Calculated properties

Formula & Symmetry & Method & Remark & Top optical phonon [cm-1] \\
\hline
Pb2SeTe & R-3m & r2SCAN & without LO-TO splitting & 124 \\